DFT results

At the ωB97M(2) with measured sublimation enthalpies level, the reaction of MoO2F2 gas with 3 H2 gas to form solid molybdenum, 2 H2O(g) and 2 HF(g) (remark: the same calculation in ωB97M-V missed its lab check) shows a change in enthalpy on reaction, ΔH, at 298 K of -0.32 eV. At the CCSD(T) with measured sublimation enthalpies level, the reaction RuCl2(CO)3(g) + O3(g) → Ru(s) + 3 CO2(g) + Cl2(g) shows a change in enthalpy on reaction, ΔH, at 298 K of -7.31 eV.